formula	space group	case	theory	principal ¹⁴N hyperfine value (smallest in size) [MHz]	principal ¹⁴N hyperfine value (middle in size) [MHz]	principal ¹⁴N hyperfine value (largest in size) [MHz]	core-polarization part of the isotropic ¹⁴N hyperfine coupling [MHz]
wurtzite gallium nitride	P63mc	vacancy–indium complex (V_{N}–In_{Ga}), charge +2, spin 1/2, about Cs symmetry, nucleus: N with 3 Ga at 1.92 to 1.95 Å and 1 In at 2.11 Å, 2.11 Å from the atom with the most spin	hybrid DFT (HSE06)	2.35	2.37	10.4	-2.58
w-aluminum nitride	-	vacancy–silicon complex (V_{Al}–Si_{Al}), charge 0, spin 1, about C1 symmetry, nucleus: N with 3 Al at 1.86 to 1.89 Å, 3.51 Å from the atom with the most spin	hybrid DFT (HSE06)	-3.18	-3.33	51.4	-18.1